DFT results

Formula, Case, Theory, Remark, Axial ⁹¹Zr hyperfine coupling b (A∥ = a + 2b) [MHz]
baddeleyite (ZrO2), "C_{O}–Ge_{Zr} center, charge -1, spin 1/2, on the O site with 4 Zr at a mean 2.21 Å, about C1 symmetry, nucleus: Zr with 6 O at 2.05 to 2.30 Å and 1 C at 2.37 Å, 2.37 Å from the atom with the most spin", r²SCAN on HSE06 geometries, this charge is never the stable one; the isotropic part lacks core polarization; in a test radical the isotropic part was over 25% off the all-electron value, -12.5